With r2SCAN ΔSCF on r2SCAN+rVV10 geometries, we obtain for a surface O atom (bonded to H and 2 Hf, and to Zr of the adsorbate; 1.1 Å below the adsorbate-free surface's top heavy atom) beside the adsorbed product of the step O-H* + Zr(NMe2)4 → O-Zr(NMe2)3* + HNMe2 on amorphous HfO2 with 6.7 OH groups/nm² (coverage 0.84 per nm²) (remark: its lab check passed, but had no case like this; one small patch, and a learned potential made the glass; the product may have lower forms) an EB(O 1s) (adsorbate-free surface E_vac = 0, calibrated to one experimental line) of 536.85 eV, an O 1s BE shift from the substrate signal of 2.50 eV, an O 1s core-level shift excluding final-state screening, relative to the same line of the substrate of 1.54 eV and a final-state component of the O 1s CLS (referenced to the substrate line) of 0.96 eV.